Simulation summary

| formula | system | functional | remark | E(parent bulk) − E(monoclinic P21/c bulk) [meV per cation] |
|---|---|---|---|---|
| free-standing ZrO2(111) (cubic P-43m parent phase, thickness of 3 cation layers) | clean surface, symmetry-constrained | LDA on r2SCAN+rVV10 geometries | not checked against measurements | 65.1 |
| isolated slab with 5 metal-atom layers built from bulk Fm-3m HfO2 in the (100) orientation | clean surface, symmetry-constrained | r2SCAN+rVV10 | not checked against measurements | 203.1 |
| slab model of the orthorhombic Pca21 Hf0.5Zr0.5O2 (011) surface (free-standing, 8 cation layers) | polar axis along c, alternating Hf and Zr planes, 5 H2O adsorbed per 37 Å² surface cell on each side | LDA on r2SCAN+rVV10 geometries | not checked against measurements | 43.3 |